DFT results

Q: What does r²SCAN give for FeAl2Mg2S6 in C2/m?
A: The volumetric mass density is 3.018 g cm⁻³, the ⟨dNN⟩ is 2.427 Å, the length of lattice vector a is 6.114 Å, the lattice parameter b is 10.69 Å, the c-axis length is 6.255 Å and the β (conventional cell) is 109.2 degrees.

Q: What does HSE06 give for Pt4FeMn3 in P4/mmm (remark: not the ground state; doubtful: the cell isn't fully relaxed)?
A: The net magnetization is 2.3 μB/atom.

Task: estimate the PBEsol result for W2TaZrC4 in C2/m.
Answer: atomic volume 11 A^3/atom

Task: estimate the r²SCAN result for MnAl2Pb in P63/mmc.
Answer: calculated VBM–CBM gap 0.0 eV

Task: estimate the PBEsol result for Zn3Pt3La2 in Amm2.
Answer: E_f -0.6 eV atom⁻¹

Task: estimate the PBEsol result for In2Sc2La2O in I4/mmm (remark: doubtful: the average over energy may be far from the value at the Fermi level itself, and can even change the other way).
Answer: average DOS within approximately ±0.2 eV of the Fermi level 0.673 states/eV per atom

Q: What does QSGW give for silicon tetrachloride (SiCl4) in I-43m (P = 2 GPa)?
A: The calculated minimum vertical band gap is 10.24 eV.

Q: What does r²SCAN+SOC give for Ba6MgAu in I4/mmm?
A: The E_f is -0.2 eV atom⁻¹.

Q: What does PET-OMAD-S+D3(BJ) (machine-learned potential) give for BiAs7S12 in Pm (biaxially strained by +0.8% in the (010) plane)?
A: The energy difference ΔE with respect to the unstrained lattice is 0.485 meV/atom and the mean in-plane normal stress in the tension-positive convention is 0.472 GPa.

Q: What does r²SCAN+rVV10 give for C3H3IO2 in Cmce (P = 1.5 GPa)?
A: The harmonic mean of the directional hole effective masses is 2.304 m_0.

Q: What does MS0 give for PdSc2Si2 in C2/m (-1.2% axial strain in the [001] direction) (remark: doubtful: the average over energy may be far from the value at the Fermi level itself, and can even change the other way)?
A: The average DOS within approximately ±0.2 eV of the Fermi level is 0.643 states/eV per atom.

Q: What does SG4 give for AlScRb2F4Cl4 in I4/mmm?
A: The E_f is -2.7 eV atom⁻¹.

Task: estimate the PET-OMat-S (machine-learned potential) result for RhAg2Cu2Al5 in Cm.
Answer: bulk modulus B0 102 GPa

Q: What does TM give for Au3Mn2 in I4/mmm (under biaxial strain of +3% in the (001) plane, other dimensions fixed)?
A: The average DOS within approximately ±0.2 eV of the Fermi level is 0.398 states/eV per atom, the DOS spin polarization near EF is -21.02 % and the maximum site-projected spin moment is 3.972 μB.

Task: estimate the SevenNet-0 (machine-learned potential) result for zircon-type lutetium orthovanadate in I41/amd (-1% axial strain in the [110] direction).
Answer: energy difference ΔE with respect to the unstrained lattice 0.317 meV/atom and axial stress under uniaxial loading (tensile positive) -0.770 GPa

Q: What does r²SCAN give for MnNb4 in I4/m (at the lattice parameters of V4Mn)?
A: The average DOS within approximately ±0.2 eV of the Fermi level is 0.598 states/eV per atom.